Simulation summary

Crystal	Space group	System	Method	Remark	Result
zinc-blende carborundum	-	(N_{C} + Va_{C}) complex, most favourable atomic arrangement for each defect charge	HSE	not checked against measurements	CTL (0/-1) referenced to the valence band edge, cell volume changed hydrostatically by -1.5% 2.186 eV; CTL (0/-1) referenced to the valence band edge, cell volume changed hydrostatically by +1.5% 2.142 eV; Fermi level above E_V at which the stable charge state changes between 0 and -1, for the lowest-energy defect orientation at -1% strain under uniaxial stress along [110] 2.099 eV; Fermi level above E_V at which the stable charge state changes between 0 and -1, for the lowest-energy defect orientation at +1% strain under uniaxial stress along [110] 2.124 eV
monoclinic HfO2	P21/c	F on O's site next to F on O's site, in its lowest form at each charge	HSE	the supercell may bias an open shell's anisotropy; not checked against measurements	CTL (0/-1) referenced to the valence band edge, cell volume changed hydrostatically by -1.5% 5.525 eV; CTL (0/-1) referenced to the valence band edge, cell volume changed hydrostatically by +1.5% 5.466 eV; ε(0/-1) − E_VBM at -2% biaxial (001) strain 5.579 eV; ε(0/-1) − E_VBM at +2% biaxial (001) strain 5.434 eV; (0/-1) charge transition level above the VBM at -1% strain under uniaxial stress along [100] 5.536 eV; (0/-1) charge transition level above the VBM at +1% strain under uniaxial stress along [100] 5.442 eV
2H-aluminium nitride	-	Sr_{Al}, most favourable atomic arrangement for each defect charge	HSE	not checked against measurements	CTL (+1/0) referenced to the valence band edge, cell volume changed hydrostatically by -1.5% 0.709 eV; CTL (+1/0) referenced to the valence band edge, cell volume changed hydrostatically by +1.5% 0.714 eV; ε(+1/0) − E_VBM at -2% biaxial (001) strain 0.920 eV; ε(+1/0) − E_VBM at +2% biaxial (001) strain 0.504 eV; Fermi level above E_V at which the stable charge state changes between +1 and 0, for the lowest-energy defect orientation at -1% strain under uniaxial stress along [100] 0.744 eV; Fermi level above E_V at which the stable charge state changes between +1 and 0, for the lowest-energy defect orientation at +1% strain under uniaxial stress along [100] 0.669 eV
wurtzite GaN	P63mc	As on N's site next to As on N's site, in its lowest form at each charge	HSE	not checked against measurements	CTL (+2/+1) referenced to the valence band edge, cell volume changed hydrostatically by -1.5% 1.190 eV; CTL (+2/+1) referenced to the valence band edge, cell volume changed hydrostatically by +1.5% 1.150 eV; ε(+2/+1) − E_VBM at -2% biaxial (001) strain 1.277 eV; ε(+2/+1) − E_VBM at +2% biaxial (001) strain 0.952 eV; Fermi level above E_V at which the stable charge state changes between +2 and +1, for the lowest-energy defect orientation at -1% strain under uniaxial stress along [100] 1.228 eV; Fermi level above E_V at which the stable charge state changes between +2 and +1, for the lowest-energy defect orientation at +1% strain under uniaxial stress along [100] 1.156 eV
diamond cubic elemental silicon	No. 227	Re_{Si}, most favourable atomic arrangement for each defect charge	HSE	-	CTL (0/-1) referenced to the valence band edge, cell volume changed hydrostatically by -1.5% 0.450 eV; CTL (0/-1) referenced to the valence band edge, cell volume changed hydrostatically by +1.5% 0.473 eV; charge transition level ε(0/-1) relative to the VBM at -2% biaxial strain in the (001) plane, most favorable defect orientation 0.391 eV; charge transition level ε(0/-1) relative to the VBM at +2% biaxial strain in the (001) plane, most favorable defect orientation 0.343 eV; Fermi level above E_V at which the stable charge state changes between 0 and -1, for the lowest-energy defect orientation at -1% strain under uniaxial stress along [110] 0.394 eV; Fermi level above E_V at which the stable charge state changes between 0 and -1, for the lowest-energy defect orientation at +1% strain under uniaxial stress along [110] 0.432 eV
alpha-aluminum(III) oxide	No. 167	Sb_{Al}, most favourable atomic arrangement for each defect charge	HSE	the supercell may bias an open shell's anisotropy; not checked against measurements	CTL (0/-1) referenced to the valence band edge, cell volume changed hydrostatically by -1.5% 6.917 eV; CTL (0/-1) referenced to the valence band edge, cell volume changed hydrostatically by +1.5% 6.728 eV; ε(0/-1) − E_VBM at -2% biaxial (001) strain 6.924 eV; ε(0/-1) − E_VBM at +2% biaxial (001) strain 6.480 eV; (0/-1) charge transition level above the VBM at -1% strain under uniaxial stress along [100] 6.840 eV; (0/-1) charge transition level above the VBM at +1% strain under uniaxial stress along [100] 6.762 eV
indium gallium zinc oxide	No. 10	Li_{Zn}, ordered cation sublattice, most stable configuration taken separately for each charge state	HSE	the supercell may bias an open shell's anisotropy; not checked against measurements	CTL (0/-1) referenced to the valence band edge, cell volume changed hydrostatically by -1.5% 0.599 eV; CTL (0/-1) referenced to the valence band edge, cell volume changed hydrostatically by +1.5% 0.701 eV; ε(0/-1) − E_VBM at -2% biaxial (001) strain 0.791 eV; ε(0/-1) − E_VBM at +2% biaxial (001) strain 0.490 eV; (0/-1) charge transition level above the VBM at -1% strain under uniaxial stress along [100] 0.659 eV; (0/-1) charge transition level above the VBM at +1% strain under uniaxial stress along [100] 0.645 eV